First-principles data

r2SCAN run on Rb2B2As2O7 [R-3m] finished: ion-clamped dielectric constant (r²SCAN) = 3.14
r2SCAN run on delafossite copper(I) gallium oxide finished: ion-clamped dielectric constant (r²SCAN) = 5.49